{"compound": "Zn2SiSe4", "space_group": "I-4", "method": "r2SCAN", "compression modulus [GPa]": 46}
{"compound": "Y5Pt2Bi", "space_group": "I4/mcm", "method": "r2SCAN", "compression modulus [GPa]": 68}